Computed values

Ni2MoGe3 (Pmc21), (010) surface, 8.8 Å film by DFT (PBEsol) => density of states within about 0.2 eV of the Fermi level 0.723 states/eV per atom
intermetallic V4Cr (R-3m, #166), (10-11) surface, 6.9-Å-thick slab by DFT (PBEsol) => density of states within about 0.2 eV of the Fermi level 1.328 states/eV per atom
TiCuGeSi (P4/nmm, #129) by BEEF-vdW => density of states within about 0.2 eV of the Fermi level 0.515 states/eV per atom
AuCrTe2 (gold chromium telluride) (R-3m, #166), (11-20) surface, 7.9-Å-thick slab by DFT (PBEsol) => density of states within about 0.2 eV of the Fermi level 0.174 states/eV per atom, spin polarisation near the Fermi level 66.37 %, largest spin moment on one atom 3.264 μB
intermetallic MgZnIn, slab cut parallel to the (11-20) plane, ~9 Å thick, outermost In replaced by Al by HSE12+SOC => density of states within about 0.2 eV of the Fermi level 0.378 states/eV per atom
intermetallic InGa2Sn (P4/nmm, #129) by DFT-LDA (remark: doubtful) => density of states within about 0.2 eV of the Fermi level 0.513 states/eV per atom
TiCoGe (Pnma), (100) surface, 9.2 Å film by DFT-LDA => density of states within about 0.2 eV of the Fermi level 0.627 states/eV per atom
intermetallic Pd2Au5Ag2, slab cut parallel to the (001) plane, approximately 8 Å thick, indexed in the ordered unit cell, with Cu on the outermost Au sites by hybrid DFT (HSE06) (remark: doubtful) => density of states within about 0.2 eV of the Fermi level 0.195 states/eV per atom
intermetallic HfCo6Ga5 (Cmmm, #65), (0 1 0) surface, 12.2-Å-thick slab by HISS (remark: doubtful) => density of states within about 0.2 eV of the Fermi level 0.253 states/eV per atom, spin polarisation near the Fermi level -12.93 %
ScAlGe (scandium aluminum germanide) (Cmcm, #63), (1 0 0) surface, 5.9-Å-thick slab by mBEEF (remark: doubtful) => density of states within about 0.2 eV of the Fermi level 0.518 states/eV per atom
intermetallic Ru2PtGa3 (Cmmm, #65), (1 0 0) surface, 8.4-Å-thick slab by DFT (PBEsol) => density of states within about 0.2 eV of the Fermi level 0.645 states/eV per atom
TaW2S4Se2 (Cm, #8), two-dimensional crystal, number of layers: 1 by DFT-LDA => density of states within about 0.2 eV of the Fermi level 0.358 states/eV per atom